| formula | system | method | remark | O 1s XPS peak position on a binding-energy scale zeroed at the adsorbate-free surface's vacuum level and calibrated with one measured line [eV] | ΔBE(O 1s) vs. the substrate peak [eV] |
|---|---|---|---|---|---|
| α-cristobalite SiO2(101) surface with 4.9 single silanol groups per nm² | O atom (in C4H11HfO3; bonded to H and Hf; accepting an H bond from O) of the adsorbed product of the step O-Hf(OEt)3* + H2O → O-Hf(OH)(OEt)2* + EtOH (earlier: Hf(OEt)4 monomer binds at O-H and loses OEt as EtOH), surface coverage 0.61 nm⁻² | PBEsol ΔSCF on r2SCAN+rVV10 geometries | its lab check passed, but had no case like this; the product may have lower forms | 537.65 | -0.29 |
| amorphous Al2O3 surface with F at an areal density of 7.2 atoms/nm² | O atom (bonded to H and C; donating an H bond to F) of intact adsorbed HCOOH, surface coverage 0.90 nm⁻² | PBEsol ΔSCF on r2SCAN+rVV10 geometries | its lab check passed, but had no case like this; one small patch, and a learned potential made the glass; the surface is metastable, as it has a lower form; less sure, as electrons probably drifted into a level that the hole pulls down | 541.29 | 3.55 |